According to r²SCAN, AlBa3Sb3 (Cmce) has a bulk modulus of 33 GPa.